DFT results

Task: estimate the DFT-r2SCAN result for a neutral Al-on-As antisite (site 2 of 4) in Ga2Al3PAs4 (space group Imm2) (30-atom cell) (remark: doubtful: the moment doesn't fit the electron count, so bands are partly filled on this k-mesh).
Answer: net spin moment of the cell 0.931 μB and largest spin moment on one atom 0.136 μB

Q: What does DFT-r2SCAN give for the (0 1 0) face of Ag₂Al₃Cu₇ (space group Imm2, #44) (16.6 Å thick film)?
A: The mean distance to the nearest neighbour is 2.556 Å, the distance between the film's outermost nuclei is 15.12 Å and the shortest distance between two atoms is 2.510 Å.

Q: What does N12 give for a neutral N vacancy (VN) in BNTi₂ (space group Cmcm, #63) (32-atom cell, chemical potentials of the pure elements) (remark: doubtful: it includes the strain energy of another functional's geometry)?
A: The defect formation energy is 3.16 eV.

Task: estimate the DFT-HSE06 result for a neutral O vacancy (VO) in ORbTl (space group C2/m, #12) (36-atom host supercell).
Answer: calculated widest gap near the Fermi level 1.218 eV and calculated gap between filled and empty levels 0.860 eV

Q: What does HSEsol give for the (1 1 0) face of ZnZr₅ (space group P4/mmm, #123) (8.9 Å thick film)?
A: The calculated band gap is 0.00 eV.

Q: What does DFT-PBEsol give for Hf₂Mg₃Ni₃Zr (space group Amm2, #38)?
A: The volume is 16.6 Å³ per atom.

Task: estimate the DFT-PBEsol result for CuSrZn (space group P6̄2m, #189).
Answer: density of states within about 0.4 eV of the Fermi level 0.590 states/eV per atom

Task: estimate the SevenNet-l3i5 (machine-learned potential) result for the (0001) face of Co₃Nb (space group R3̄m, #166) (8.2 Å thick film).
Answer: surface energy 1.83 J/m²

Task: estimate the PET-OMAD-S (machine-learned potential) result for the (1 0 0) face of CdK₂SiTe₄ (space group I4̄2m, #121) (8.5 Å thick film).
Answer: surface energy 0.17 J/m²

Task: estimate the PET-OMAD-S (machine-learned potential) result for C₂SiTi₄ (space group Cmcm, #63).
Answer: energy of formation -0.88 eV per atom

Q: What does DFT-HSE06 give for CNNbTi (space group C2/m, #12)?
A: The calculated band gap is 0.00 eV.

Q: What does DFT-r2SCAN give for AlCu₆Ti (space group Pmm2, #25)?
A: The volume is 12.3 Å³ per atom.